## trigonal HgSiN2 [P3m1, no. 156], (11-20) surface plane, 9.4 Å slab
DFT-PBE results
remark: doubtful: the cells may differ in a second way, such as a distortion that only some of them made, so their differences needn't come from the stated change
mean nearest-neighbour distance: 1.826 Å
distance between the top and bottom atomic planes of the slab: 8.788 Å
shortest interatomic distance: 1.689 Å